DFT results

At the DFT-PBEsol level, AgCu [P4/mmm] shows a c<sub>13</sub> of 129.2 GPa, a c<sub>33</sub> of 156.0 GPa, a c<sub>44</sub> of 77.32 GPa, a Poisson's ratio (Voigt–Reuss–Hill average) of 0.355, a polycrystalline longitudinal sound velocity of 4.487 km/s and a S-wave velocity of the polycrystalline material of 2.129 km/s.
At the PBEsol+D3(BJ) level, Ag<sub>2</sub>AlGaS<sub>4</sub> [I-4] shows a c<sub>13</sub> of 70.51 GPa, a c<sub>33</sub> of 90.34 GPa and a c<sub>44</sub> of 19.75 GPa.
At the DFT-r2SCAN level, YSc4N5 [I4/m] shows a c<sub>13</sub> of 103.5 GPa, a c<sub>33</sub> of 386.0 GPa, a c<sub>44</sub> of 162.1 GPa, a Poisson's ratio (Voigt–Reuss–Hill average) of 0.193, a polycrystalline longitudinal sound velocity of 9.327 km/s and a S-wave velocity of the polycrystalline material of 5.753 km/s.
According to r²SCAN+D3(BJ)-ATM, ordered Ta<sub>0.5</sub>Nb<sub>0.5</sub>N [P-6m2] has a c<sub>13</sub> of 172.7 GPa, a c<sub>33</sub> of 690.2 GPa, a c<sub>44</sub> of 224.5 GPa, a Poisson's ratio (Voigt–Reuss–Hill average) of 0.233, a polycrystalline longitudinal sound velocity of 7.444 km/s and a S-wave velocity of the polycrystalline material of 4.391 km/s.
At the DFT-PBE level, ScTaO<sub>4</sub> [I-4m2] shows a c<sub>13</sub> of 117.0 GPa, a c<sub>33</sub> of 182.7 GPa, a c<sub>44</sub> of 35.57 GPa, a Poisson's ratio (Voigt–Reuss–Hill average) of 0.351, a polycrystalline longitudinal sound velocity of 6.373 km/s and a S-wave velocity of the polycrystalline material of 3.055 km/s.
According to DFT (LDA), Al<sub>3</sub>As<sub>2</sub>P [P3m1] has a c<sub>13</sub> of 42.85 GPa, a c<sub>33</sub> of 155.5 GPa, a c<sub>44</sub> of 37.92 GPa, a Poisson's ratio (Voigt–Reuss–Hill average) of 0.273, a Vickers hardness predicted by an empirical model of 6.507 GPa and a polycrystalline longitudinal sound velocity of 6.410 km/s.
At the DFT (LDA) level, ZnGaAlSe<sub>4</sub> [I-4] shows a c<sub>13</sub> of 37.06 GPa, a c<sub>33</sub> of 75.32 GPa, a c<sub>44</sub> of 39.75 GPa, a Poisson's ratio (Voigt–Reuss–Hill average) of 0.249, a polycrystalline longitudinal sound velocity of 4.162 km/s and a S-wave velocity of the polycrystalline material of 2.406 km/s.
According to PBE+D3(BJ), TiSSe [P3m1] has a c<sub>13</sub> of 14.57 GPa, a c<sub>33</sub> of 51.50 GPa and a c<sub>44</sub> of 19.68 GPa.